LiPa4O10 in I4/m; DFT-r2SCAN; shortest Pa–O bond length 2.27 Å; shortest Li–O bond length 2.41 Å
AlGa<sub>4</sub>Ir in I4/mcm; DFT-r2SCAN; shortest Ir–Al bond length 2.40 Å; shortest Ir–Ga bond length 2.67 Å
barium hexafluorozirconate in R-3; DFT-r2SCAN; shortest Zr–F bond length 2.02 Å; shortest Ba–F bond length 2.79 Å
Al<sub>2</sub>Au<sub>2</sub>PdNiTi<sub>2</sub> in P-4m2; DFT-r2SCAN; shortest Ti–Au bond length 2.66 Å; shortest Ti–Ni bond length 2.66 Å; shortest Au–Al bond length 2.68 Å; shortest Ni–Al bond length 2.68 Å; shortest Pd–Al bond length 2.72 Å
Al<sub>6</sub>WHf in P4/mmm; DFT-r2SCAN; distance between nearest aluminum atoms 2.72 Å; shortest Hf–Al bond length 2.72 Å; shortest W–Al bond length 2.72 Å
VPb<sub>3</sub>Cl<sub>8</sub> in C222; r2SCAN+U+rVV10; shortest V–Cl bond length 2.51 Å; shortest Pb–Cl bond length 2.83 Å
Sn3Se2S in Immm; r2SCAN+rVV10; shortest Sn–S bond length 2.90 Å; shortest Sn–Se bond length 2.96 Å
TiV2Ga in Cmcm; DFT-r2SCAN; distance between nearest vanadium atoms 2.57 Å; shortest V–Ga bond length 2.60 Å; shortest Ti–Ga bond length 2.64 Å
AcBiV2O8 in I-4m2; DFT-r2SCAN; shortest V–O bond length 1.71 Å; shortest Bi–O bond length 2.46 Å; shortest Ac–O bond length 2.50 Å
CaSr<sub>8</sub> in I4/mmm; DFT-r2SCAN; distance between nearest strontium atoms 4.22 Å; shortest Sr–Ca bond length 4.23 Å
Ga<sub>31</sub>Mo<sub>6</sub> in P-1; DFT-r2SCAN; shortest Mo–Ga bond length 2.51 Å; distance between nearest gallium atoms 2.64 Å
CuCaRbF<sub>6</sub> in Imma; DFT-r2SCAN; shortest Cu–F bond length 1.87 Å; shortest Ca–F bond length 2.20 Å; shortest Rb–F bond length 2.87 Å
In<sub>3</sub>Rh<sub>4</sub>La<sub>2</sub> in Cmce; DFT-r2SCAN; shortest Rh–In bond length 2.69 Å; shortest La–Rh bond length 2.79 Å
BaTi6O11 in Cmc21; r2SCAN+U; shortest Ti–O bond length 1.83 Å; shortest Ba–O bond length 2.64 Å
InZnTi<sub>6</sub> in Pm-3; DFT-r2SCAN; distance between nearest titanium atoms 2.52 Å; shortest Ti–Zn bond length 2.87 Å; shortest Ti–In bond length 2.89 Å
CdYNa<sub>2</sub>F<sub>8</sub> in Pmmm; DFT-r2SCAN; shortest Cd–F bond length 2.27 Å; shortest Y–F bond length 2.27 Å; shortest Na–F bond length 2.36 Å